Simulation summary

With DFT-r2SCAN, we obtain for CaRh in Pm3̄m a formation energy per atom of -0.26 eV/atom.

With DFT-r2SCAN, we obtain for orthorhombic YFeO₃ a formation energy per atom of -2.81 eV/atom.

Calculations on Na₂LiMg(CO₃)(PO₄) in P2₁/m with r2SCAN+U yield a formation energy per atom of -2.42 eV/atom.

With DFT-r2SCAN, we obtain for Mg₂TeO₅ in Cmcm a formation energy per atom of -2.08 eV/atom.

With DFT-r2SCAN, we obtain for YMnPb2 in Pbam a formation energy per atom of -0.33 eV/atom.

With DFT-r2SCAN, we obtain for Sc₃CdN in Pm3̄m a formation energy per atom of -1.12 eV/atom.

With r2SCAN+rVV10, we obtain for CaFeB in P4/nmm a formation energy per atom of -0.14 eV/atom.

Calculations on CaMgS₂ in R3̄m with DFT-r2SCAN yield a formation energy per atom of -2.04 eV/atom.

With DFT-r2SCAN, we obtain for BaSrMgSi2O7 in P21 a formation energy per atom of -3.23 eV/atom.

In experiments on CaSiO3 (phase not stated), the formation enthalpy is -1634.9 kJ/mol (single crystal, 298 K). With DFT-r2SCAN, we obtain for CaSiO₃ in P2₁/c a formation energy per atom of -3.25 eV/atom.

With r2SCAN+U, we obtain for Zn3Ni2Mn4O12 in C2/c a formation energy per atom of -1.79 eV/atom.

When MgCN2 (R-3m) is measured, the formation enthalpy is -61 kcal/mol (298 K). With DFT-r2SCAN, we obtain for MgCN₂ in R3̄m a formation energy per atom of -0.75 eV/atom.

With DFT-r2SCAN, we obtain for CaTiAs₂ in R3̄m a formation energy per atom of -1.19 eV/atom.

Calculations on Ag₂SnSe₂S in Cmc2₁ with DFT-r2SCAN yield a formation energy per atom of -0.29 eV/atom.

With DFT-r2SCAN, we obtain for Cr₉FeB₆ in I4/m a formation energy per atom of -0.28 eV/atom.

Calculations on RaCaFe₄O₇ in Cc with r2SCAN+U yield a formation energy per atom of -2.09 eV/atom.